Calculated properties

HfF4(100) with one added HfF4 unit, reaction HfH4* → HfH4(g) at the added Hf atom (originally bonded to 6 F), 1.52 nm² cell | ωB97M-V//r²SCAN+rVV10 (remark: not checked against measurements) | E_des(etch product): 3.71 eV
F-terminated m-ZrO2(-111) (18.0 F nm⁻²), reaction Zr(dmae)3* + F* → Zr vacancy + ZrF(dmae)3(g) (dmae = 2-dimethylaminoethoxide) at a top Zr atom (originally bonded to 6 F; already out on the surface, 6.4 Å from its lattice site), in a rebuilt form of the surface, 1.33 nm² cell | ωB97M-V//r²SCAN+rVV10 (remark: not checked against measurements; crowded by its periodic images; includes a rearrangement of the surface; the surface has many rebuilt forms, and lower ones may exist; the surface is metastable, as it has a lower form) | E_des(etch product): 4.53 eV
GaF3(01-12) at its fivefold site, reaction GaH3* → Ga vacancy + GaH3(g) at a top Ga atom (originally bonded to 5 F), 2.01 nm² cell | RPBE//r²SCAN+rVV10 (remark: not checked against measurements; a state may be metastable) | E_des(etch product): 1.17 eV
α-AlF3(01-12) at its fivefold site, reaction Al(tfac)* + 2 F* → Al vacancy + AlF2(tfac)(g) (tfac = trifluoroacetylacetonate) at a top Al atom (originally bonded to 5 F), 1.92 nm² cell | rev-vdW-DF2//r²SCAN+rVV10 (remark: not checked against measurements) | E_des(etch product): 4.98 eV